DFT results

[DD-RSH-CAM] rhombohedral Sb2Te3 [R-3m], substitutional Na on the Sb site (Na_Sb): distance from the Na atom to its nearest neighbour, Te (charge -2) = 3.10 Å, displacement of the Na atom from the lattice site (charge -2) = 0.01 Å
[DD-RSH-CAM] ZnTe, substitutional Na on the Zn site (Na_Zn) (remark: this charge state isn't settled): distance from the Na atom to its nearest neighbour, Te (charge 0) = 2.79 Å, displacement of the Na atom from the lattice site (charge 0) = 0.22 Å, distance from the Na atom to its nearest neighbour, Te (charge -1) = 2.76 Å, displacement of the Na atom from the lattice site (charge -1) = 0.05 Å